Calculated properties

PBEsol run on Cs3LiBr4 (space group Pm-3m) (remark: doubtful: the cell and its end members may not have kept one structure) finished: energy of mixing from LiBr and CsBr in the Fm-3m structure = 154.2 meV/atom